Simulation summary

| Formula | Case | Theory | Remark | Result |
|---|---|---|---|---|
| HfO2 in the polar orthorhombic Pca2₁ phase with La on 6.25% of the cation sublattice, layered by filling adjacent cation planes ⊥ b in turn, and charge-compensating vacancies on 1.56% of O sites | Hf30La2O63 simulation cell under stress-free conditions, homogeneous 180° switching with the roles of the ferroelectric and spacer layers reversed | r2SCAN meta-GGA | not checked against measurements; another path to the same state is lower | ferroelectric switching barrier 69.4 meV per formula unit |
| polar orthorhombic (Pca21) HfO2 with Ti on 12.5% of the cation sites | (111) epitaxial film, biaxial strain of -2%, alloy modelled by one Hf28Ti4O64 SQS, spatially uniform switching via a tetragonal structure | r2SCAN meta-GGA | not checked against measurements; the tetragonal structure is distorted | ferroelectric switching barrier 43.7 meV per formula unit; energy difference between the reversed and initial states at fixed dopant positions -2.6 meV per formula unit; spontaneous polarization P_s (half the switched charge along c) 56.8 μC/cm2 |
| Pca2₁ ZrO2 with Y on 6.25% and V on 6.25% of the cation sites | zero stress, one Zr28Y2V2O64 SQS supercell, coherent switching, oxygen moving across the cation planes, Pbcm pathway | HSE06 on r²SCAN+rVV10 geometries | not checked against measurements | ferroelectric switching barrier 150.6 meV per formula unit |
| Pca2₁ Hf0.5Zr0.5O2 with Sr on 6.25% and Nb on 12.5% of the cation sites | zero stress, single Hf13Zr13Nb4Sr2O64 SQS, homogeneous polarization switching via the tetragonal phase | DFT-LDA | not checked against measurements; probably an upper bound | ferroelectric switching barrier 38.3 meV per formula unit |
| polar orthorhombic (Pca21) Hf0.75Zr0.25O2 with Si on 6.25% of the cation sites | zero external stress, one special quasi-random Hf23Zr7Si2O64 cell, domain-wall-free switching with interchange of the spacer and polar layers | r2SCAN meta-GGA | not checked against measurements | ferroelectric switching barrier 22.3 meV per formula unit; energy difference between the reversed and initial states at fixed dopant positions -5.8 meV per formula unit; spontaneous polarization P_s (half the switched charge along c) 37.8 μC/cm2 |
| wurtzite ZnO with Be on 25% of the cation sites | (0001) film at -3% biaxial strain, one quasi-random Zn36Be12O48 cell, lowest unconstrained path found for polarization reversal in 48 formula units | HSE06 on r²SCAN+rVV10 geometries | not checked against measurements | ferroelectric switching barrier 28.4 meV per formula unit |
| wurtzite ZnS with Cd on 16.7% of the cation sites | stress-free, one quasi-random Zn40Cd8S48 cell, uniform polarization reversal through the layered hexagonal structure | r²SCAN+rVV10 | not checked against measurements | ferroelectric switching barrier 318.7 meV per formula unit; energy difference between the reversed and initial states at fixed dopant positions 0.2 meV per formula unit; spontaneous polarization P_s (half the switched charge along c) 62.1 μC/cm2 |
| Mg-Hf co-doped wurtzite GaN with 16.7% Mg and 16.7% Hf on the cation sites | (0001) film biaxially strained by +2%, one Ga32Mg8Hf8N48 SQS, P reversal in 48 f.u., lowest path found, path unconstrained | HSE06 on r²SCAN+rVV10 geometries | not checked against measurements | ferroelectric switching barrier 76.4 meV per formula unit |
| orthorhombic (oIII, Pca2_1) ZrO2 with 3.12% of its oxygen sites left vacant without charge compensation | (111) film, in-plane strain -2% (biaxial), Zr32O62 cell, uniform P → −P with polar and spacer layers swapped | HSE06 on r²SCAN+rVV10 geometries | not checked against measurements | ferroelectric switching barrier 29.9 meV per formula unit |
| wurtzite BeO alloyed with Mg at 16.7% of the cation sites | cell relaxed to zero stress, single Be40Mg8O48 SQS, all units switched together via the layered hexagonal phase | DFT-LDA | not checked against measurements | ferroelectric switching barrier 271.5 meV per formula unit; energy difference between the reversed and initial states at fixed dopant positions 0.2 meV per formula unit |
| Sr-Sn co-doped wurtzite GaN with 4.17% Sr and 4.17% Sn on the cation sites | stress-free, single Ga44Sr2Sn2N48 special quasirandom structure, lowest-barrier path found without constraints for polarization reversal in 48 formula units | r2SCAN meta-GGA | not checked against measurements | ferroelectric switching barrier 98.5 meV per formula unit |
| polar orthorhombic (Pca21) ZrO2 with Mg on 3.12% of the cation sites, compensating vacancies on 1.56% of the O sites and uncompensated vacancies on 1.56% of the O sites | stress-free, one quasi-random Zr31MgO62 cell, uniform polarization reversal with the polar and spacer layers swapping roles | r2SCAN meta-GGA | not checked against measurements | ferroelectric switching barrier 38.5 meV per formula unit; energy difference between the reversed and initial states at fixed dopant positions 24.3 meV per formula unit; spontaneous polarization P_s (half the switched charge along c) 47.7 μC/cm2 |